{"formula": "gas-phase reaction Co(MeCp)(cod) + NH3 → Co(NH2)(cod) + MeCpH", "case": "cod: 1,5-cyclooctadiene", "xc": "r2SCAN-D4//PBE0-D3(BJ)", "remark": "not checked against measurements; a ground state's spin is unsure", "enthalpy of reaction at 298 K [kJ mol⁻¹]": 199.2}
{"formula": "gas-phase abstraction NbH3Cp2 + OH → NbH2Cp2 + H2O", "xc": "PBE0-D3(BJ)//ωB97X-D3(BJ)", "remark": "the same calculation in ωB97M-V missed its lab check on transition metals' reaction enthalpies", "ΔH_rxn at 298 K [kJ mol⁻¹]": -231.3}
{"formula": "gas-phase reaction between TaCl5 and SiCl2 yielding the insertion product Ta(SiCl3)Cl4", "xc": "ωB97M-V//ωB97X-D3(BJ)", "remark": "this method missed its lab check on transition metals' reaction enthalpies", "ΔH_rxn at 298 K [kJ mol⁻¹]": -106.9, "Gibbs free energy of reaction at 100 °C and 1 bar [kJ mol⁻¹]": -42.5, "Gibbs free energy of reaction at 200 °C and 1 bar [kJ mol⁻¹]": -24.6, "Gibbs free energy of reaction at 300 °C and 1 bar [kJ mol⁻¹]": -6.9, "Gibbs free energy of reaction at 400 °C and 1 bar [kJ mol⁻¹]": 10.7}
{"formula": "gas-phase reaction Ti(nPr)(OMe)3 → TiH(OMe)3 + propene", "xc": "ωB97M-V//PBE0-D3(BJ)", "remark": "not checked against measurements", "enthalpy of reaction at 298 K [kJ mol⁻¹]": 109.3, "ΔG (298 K, 1 bar) [kJ mol⁻¹]": 61, "ΔG (500 K, 1 bar) [kJ mol⁻¹]": 26, "ΔG (700 K, 1 bar) [kJ mol⁻¹]": -10}
{"formula": "gas-phase reaction Si(NMe2)4 + NH3 → Si(NH2)(NMe2)3 + HNMe2", "xc": "ωB97M(2)//PBE0-D3(BJ)", "remark": "not checked against measurements", "enthalpy of reaction at 298 K [kJ mol⁻¹]": 8.4}
{"formula": "gas-phase protolysis MoOCl4 + HN(CH3)2 → MoO(N(CH3)2)Cl3 + HCl", "xc": "PW6B95-D3(BJ)//ωB97X-D3(BJ)", "remark": "the same calculation in ωB97M-V missed its lab check on transition metals' reaction enthalpies", "ΔH_rxn at 298 K [kJ mol⁻¹]": -39.0}
{"formula": "gas-phase reaction Zr(iBu)Cl3 → ZrHCl3 + Me2C=CH2", "xc": "CCSD(T)//PBE0-D3(BJ)", "remark": "not checked against measurements", "enthalpy of reaction at 298 K [kJ mol⁻¹]": 126.1}
{"formula": "GeH4 + SiH2Cl2 → GeH3Cl + SiH3Cl (gas-phase ligand exchange)", "xc": "PBE0-D3(BJ)//ωB97X-D3(BJ)", "remark": "not checked against measurements", "ΔH_rxn at 298 K [kJ mol⁻¹]": 28.2}